First-principles data

CuIn₀.₉Sc₀.₁O₂ [#166], randomly mixed alloy by HSE06 -> theoretical bandgap energy 1.87 eV
orthorhombic Sr₃Al₂Sn₂ [#71], (001) face, terminated by Sr over Sn by r²SCAN -> outward relaxation of surface Sr atoms relative to the slab center -0.06 Å
orthorhombic SrBi₂Ta₂O₉ [#36], (100) face, terminated by a half layer of O over Bi, from the bulk band edges by r²SCAN -> valence band maximum below the vacuum level 7.95 eV
Hg [P6/mmm], (21-31) surface, ending in Hg over Hg and Hg by r²SCAN -> surface energy per unit area 0.22 J m-2
rhombohedral TaSe [#166], (0001) face, terminated by Se over Ta by r²SCAN+rVV10 -> surface energy per unit area 0.20 J m-2
BaSrMgSi2O7 [P21], N on O's site, site 2a at 0.35 0.33 0.74 by r²SCAN with HSE06 band edges -> ε(+1/0) − Ev 1.05 eV, Ec − ε(+1/0) 5.25 eV, ε(0/-1) − Ev 2.57 eV, Ec − ε(0/-1) 3.73 eV
BaZnMnF6 [P312], (10-11) surface, ending in F over F and Zn, from the bulk band edges by r²SCAN+U -> electron affinity χ 2.44 eV
rhombohedral CdInAsS [#160], Tb at the Cd position (Tb_Cd) by HSE06 (remark: 4f levels left out) -> ε(+1/0) − Ev 0.91 eV, Ec − ε(+1/0) 0.00 eV
wurtzite GaN [P63mc], Be on Ga's site next to Zn on Ga's site by HSE06 (remark: the host may rearrange around Be_Ga–Zn_Ga(+1)) -> association energy (energy cost of separating the pair) for p-type limit, EF = Ev 0.86 eV
monoclinic Nb₇P₄ [#12] by r²SCAN -> first-neighbor distance r(Nb–P) 2.45 Å
rhombohedral ZnPtF₆ [#148], interstitial F (Fᵢ) by r²SCAN with HSE06 band edges (remark: further charges may be stable) -> zero-phonon line for electron capture in charge state 0 1.90 eV, dFC (electron capture, initial charge state 0) 0.87 eV, mean phonon energy of the q → q − 1 electron-capture transition with q = 0 49 meV, lower bound to the Huang-Rhys S factor for electron capture at a centre in charge state 0 17.6, classical ΔEb for nonradiative electron capture at charge 0 0.30 eV, luminescence peak if a centre of charge 0 captures an electron radiatively 1.03 eV
tetragonal In₂GeTe [#122], (101) face, terminated by a half layer of Te over In, from the bulk band edges by r²SCAN+rVV10 -> electron affinity χ 4.90 eV
tetragonal SmSF [#129], (001) face, terminated by S over Sm by r²SCAN (remark: 4f levels left out) -> isotropic surface stress f (tensile positive) 3.1 N/m
Ba2Ga6O11 [Pnnm], Si on Ga's site, site 8h at 0.11 0.29 0.21 by HSE06 -> ε(+1/0) − Ev 4.51 eV, Ec − ε(+1/0) 0.03 eV
W3Se2S4 [P3m1], (0001) surface, ending in S over W, S, S, W, S and Se, from the bulk band edges by r²SCAN+rVV10 -> electron affinity χ 4.26 eV
orthorhombic CaNb₂O₄ [#57], H interstitial (Hᵢ), under the most favorable growth conditions for the defect by r²SCAN with HSE06 band edges -> formation energy (charge +1, Fermi level at VBM) 1.71 eV, formation energy (charge -1, Fermi level at VBM) 3.05 eV
rhombohedral BaSnF₆ [#148], neutral F monovacancy (V_F), F-rich regime by r²SCAN -> defect formation energy (no ionic relaxation) 5.32 eV, net magnetic moment change Δμ 1 μB
orthorhombic Ba₂FeSbS₅ [#62], (100) face, terminated by S over Sb by r²SCAN+rVV10 -> surface energy per unit area 0.50 J m-2
m-HfO₂, complex formed by Sr at the Hf position and an O monovacancy (Sr_Hf–V_O) by PBE0 -> ε(0/-1) − Ev 4.74 eV, ε(-1/-2) − Ev 5.31 eV
CaAs [P-62m] by r²SCAN+rVV10 with HSE06 band edges -> p-type pinning level above the valence band edge -0.85 eV, n-type pinning energy below the conduction band minimum -0.35 eV
Ba4FeTaO8 [Cmmm], (010) surface, ending in Ba2O2 over FeTaO4, from the bulk band edges by HSE06 -> electron affinity χ 0.62 eV
ZnInGaO4 [R3m], neutral Zn vacancy, Zn-rich by r²SCAN -> defect formation energy (no ionic relaxation) 7.20 eV, net magnetic moment change Δμ 2 μB
Cu2Ga2SeS3 [C2], interstitial H by HSE06 -> ε(+1/-1) − Ev 1.17 eV, Ec − ε(+1/-1) 0.76 eV
orthorhombic SrBiO₂Br [#63], Se at the Br position (Se_Br) by r²SCAN with HSE06 band edges -> full width at half maximum of the emission band at 300 K for electron capture at charge 0 0.45 eV